formula	symmetry	theory	theoretical energy gap [eV]
NaNbSe$_2$	P-6m2	r2SCAN	0.6
Cs6In2Pb3Sn4	P1	HSE06	1.1
TlW$_6$Br$_9$Cl$_4$	Imm2	HSE06	2.9
LiAuCl$_2$	Ibam	HSE06	3.0